Computed values

Compound, Space group, Case, Functional, Remark, Result
rutile SnO2, P4_2/mnm, "C substituting for O, charge +3, spin 1/2, about C1 symmetry, nucleus: Sn with 6 O at 1.98 to 2.29 Å, 3.16 Å from the atom with the most spin", r2SCAN on HSE06 geometries, "this charge is never the stable one; a lower, rearranged state exists; the isotropic part lacks core polarization", isotropic ¹¹⁹Sn hyperfine coupling constant A_iso -129 MHz; ¹¹⁹Sn dipolar hyperfine coupling T (A∥ = a_iso + 2T) -6.89 MHz
"isolated Ta atom on suspended defect-free single-layer 2H-WSe2, strained 4% biaxially in tension", -, relaxed adsorption geometry, r2SCAN+rVV10, this method missed its lab check, distance from the sheet's mid-plane 3.08 Å
amorphous In-Ga-O with In:Ga = 2:1, -, "O atom (bonded to 4 In at 2.12 to 2.39 Å), pristine, quenched model 3", r2SCAN with semicore states, such values missed their lab check; a learned potential made the glass, C_Q(¹⁷O) -3.23 MHz
dimerized Ge(100)-(2×1) with one terminal Ge-H bond per dimer atom, -, "etch step (*Ge)2(*GeH)GeF + HF(g) + H2O(g) → (*Ge)2GeF2 + *GeH2 + H2O(g) (HF breaking the Ge-Ge dimer bond, with H2O as the proton's relay), in-plane cell area of 1.28 nm²", transition-state theory on HSE06-D3(BJ)//r2SCAN+rVV10, r2SCAN+rVV10 missed its lab check on barriers, "log10 k (k in s⁻¹, reaction from the adsorbed state, 25 °C) -11.3; log10 k (k in s⁻¹, reaction from the adsorbed state, 250 °C) -1.3; log10 k (k in s⁻¹, reaction from the adsorbed state, 600 °C) 4.1"
gaseous TeCl(NHtBu), -, name: (tert-butylamido)chlorotellurium, ωB97M-V//ωB97X-D3(BJ), the ion is at best metastable, energy change of the cation on relaxation from the neutral geometry -0.39 eV
"diamond(111), with one H on each top C atom, after adsorbing 1.1 O per nm²", -, cell area 0.88 nm², r2SCAN+rVV10, from a provisional projection, "pre-modification mean ICOHP of the C-C back bonds that survive, at surface C that becomes bonded to 1 added O -10.78 eV; average back-bond ICOHP to C after surface modification (unbroken bonds, surface C with 1 added O) -10.71 eV"
amorphous Ta3N5, -, "reaction Ta-N + HBr → Ta-Br + H-N of one molecule with one Ta-N bond, at one 1.94 Å bond picked for a low product, with the attacked Ta bonded to 5 N, and the leaving N to 3 Ta at angles of 100° and 102° to the bond, in the product", r2SCAN+rVV10, a learned potential made the glass; other bonds change too; the molecule falls apart with no barrier; the attacked bond doesn't fully break, net charge on the attacked Ta by Bader partitioning 2.61 e; Bader charge on the leaving N atom -1.48 e; q_Bader(Br of the molecule) -0.60 e; net Bader charge on the transferring H 0.46 e
carbon interstitial (C_i) in the vicinity of the SiO2–4H-SiC(11-20) interface, -, "depth 0.7 Å in amorphous SiO2 measured from interface 2, bonds to 1 C and 1 O in the +2 charge state and to 1 O and 2 Si in the -2 state", HSE06, one site in one model; includes a wider rearrangement of the stack; this method missed its lab check; includes rebonding, configuration coordinate displacement ΔQ for the +2/0 transition 6.7 amu^½ Å
wurtzite GaN, -, "Ga-site vacancy paired with Zn substituting for Ga, total magnetic moment 2 μB for q = -2 and 1 μB for q = -3, metastable configuration at q = -3", r2SCAN, the pair isn't bound at some charges, configuration coordinate displacement ΔQ for the -2/-3 transition 1.46 amu^½ Å; maximum ionic displacement between the -2 and -3 charge states 0.09 Å
amorphous Ga-Zn-O with Ga:Zn = 1:1, -, "Ga atom (bonded to 4 O; to 5 O without the defect; 2.17 Å from the defect) at an O vacancy (charge +2; the missing O was bonded to 2 Ga and 2 Zn; nearest metals Ga at 2.2 Å, Zn at 2.4 Å, Zn at 2.5 Å, Ga at 2.6 Å and Ga at 3.2 Å)", LAK on r2SCAN geometries, such values missed their lab check; a learned potential made the glass, ⁷¹Ga C_Q -10.8 MHz
"hydroxylated monoclinic HfO2(-111), with 2.3 terminal OH and 2.3 bridging OH per nm²", -, "reaction O-H* + O-Sn(NMe2)3* → (O)2Sn(NMe2)2* + HNMe2 (later ligand exchange; following O-H* + Sn(NMe2)4 → O-Sn(NMe2)3* + HNMe2; the grafted Sn is bonded to two O of the surface), 1.31 nm² cell", HSE06-D3(BJ)//r2SCAN+rVV10, not checked against measurements; other bonds change too, energy of reaction to the separated products 1.89 eV; desorption energy of the gaseous product 1.09 eV
oxidation of the Ga–P bond in the GaP cluster model Ga(OH)2(H2O)-PH2 by Cl2 in aqueous solution, -, "3 additional explicit water molecules, 1 M etchant, stepwise oxidation", ωB97M-V/SMD//B3LYP-D4, this method missed its lab check; includes the metal's uptake of water; the metal may hold too few waters, "Gibbs energy of the intermediate relative to the separated reactants (with the bond whole and no new group other than water on the metal after the oxidant has split, 25 °C) -227.8 kJ/mol"
titanium aluminum carbide (Ti2AlC), P6_3/mmc, "Mₙ₊₁AXₙ structure, (0001) plane sheared along [1-100], remaining stresses relaxed to zero", r2SCAN, -, ε⊥ (normal to the slip plane) at shear strain γ = 12.2% 1.2 %; ε⊥ (normal to the slip plane) at shear strain γ = 12.7% 1.2 %; ε⊥ (normal to the slip plane) at shear strain γ = 13.1% 1.2 %; ε⊥ (normal to the slip plane) at shear strain γ = 14% 1.3 %
amorphous Al2O3 with 7.2 OH per nm², -, "C atom (bonded to 3 H and C; 5.2 Å above the adsorbate-free surface's top heavy atom; one of 3 alike) of intact adsorbed Hf(NEtMe)4, coverage 0.45 per nm²", HSE06 ΔSCF on r2SCAN+rVV10 geometries, "its lab check passed, but had no case like this; one small patch, and a learned potential made the glass; the surface is metastable, as it has a lower form; at best metastable, as a reacted form is lower", "C 1s core-level binding energy (CLBE, from the surface's pre-adsorption vacuum level, aligned to one measured peak) 290.13 eV"
amorphous indium gallium zinc oxide with an atomic ratio of In:Ga:Zn = 1:1:2, -, "O atom (bonded to 1 Ga and 2 Zn; 2.70 Å from the defect) at an O vacancy (charge 0; the missing O was bonded to 2 Ga and 1 Zn; nearest metals Ga at 1.5 Å, Ga at 1.7 Å, Zn at 2.0 Å, Zn at 3.5 Å and Ga at 3.6 Å)", LAK on r2SCAN geometries, "such values missed their lab check; a learned potential made the glass; the sign means little, as η is near 1", C_Q(¹⁷O) 3.33 MHz
gas-phase proton-transfer reaction MoOCl3 + H2O2 → MoO(OOH)Cl2 + HCl, -, -, collision-limit rate theory on ωB97M-V//ωB97X-D3(BJ), "this method missed its lab check on rates; no saddle was found, and the real rate may be far lower; a second search found a slower path, over a saddle", log10 of an upper limit on the reaction probability per collision at 200 °C in the high-pressure limit -0.1; log10 of an upper limit on the reaction probability per collision at 300 °C in the high-pressure limit -0.2; log10 of an upper limit on the reaction probability per collision at 400 °C in the high-pressure limit -0.3